Calculated properties

With GGA-PBEsol, we obtain for NiPd4 (R-3m) an average DOS within approximately ±0.4 eV of the Fermi level of 1.522 states/eV per atom, an electron spin polarization in an energy window around EF of -32.92 % and a maximum local spin moment of 0.920 μB.
With optB88-vdW, we obtain for a neutral selenium-site vacancy (V(Se)) (site 2 of 5) in Pt2TiSSe5 (P3m1) (periodic cell with 36 atoms) an average DOS within approximately ±0.4 eV of the Fermi level of 0.301 states/eV per atom.